Calculated properties

At the LDA level, AlB4P5 (R3m) shows an energy of formation of -0.33 eV per atom.
At the r2SCAN level, BaLi2Se2 (P-3m1) shows an energy of formation of -1.79 eV per atom.
At the r2SCAN level, Be3HgS2Se2 (Cmm2) shows an energy of formation of -0.77 eV per atom.
According to LDA, Cd2MgS3 (Immm) has an energy of formation of -0.92 eV per atom.
At the r2SCAN level, N2NiSi4Sr2Zn3 (C222) shows an energy of formation of -0.56 eV per atom.
At the HSE06 level, Pt3CuAl2 (P3m1) shows an energy of formation of -0.41 eV per atom.
At the mBEEF level, Ag2AlCdGaS8Zn3 (P1) (remark: doubtful: it includes the strain energy of another functional's geometry) shows an energy of formation of -0.80 eV per atom.
At the SOGGA11 level, AuCuIrTi (Pmmm) shows an energy of formation of -0.36 eV per atom.
According to RPA@r2SCAN, Si2TiV (Immm) (remark: doubtful: it includes the strain energy of another functional's geometry) has an energy of formation of -0.34 eV per atom.
At the mBEEF level, Ga2In2LaY (P-3m1) (remark: doubtful: it includes the strain energy of another functional's geometry) shows an energy of formation of -0.63 eV per atom.
At the rSCAN level, C4HfTa3 (Pm-3m) shows an energy of formation of -0.87 eV per atom.
According to r2SCAN+rVV10, TaNbCo6 (P4/mmm) has an energy of formation of -0.03 eV per atom.
According to HSE06, IrLaNaSr2 (P4/mmm) has an energy of formation of -0.25 eV per atom.
At the MACE-MPA-0 (machine-learned potential) level, AsCaPPd2 (I4mm) shows an energy of formation of -0.79 eV per atom.
According to RPA@r2SCAN, Au2IrZn3 (P4/mmm) has an energy of formation of -0.26 eV per atom.
According to r2SCAN, Hg8S6SeTe (R3m) has an energy of formation of -0.21 eV per atom.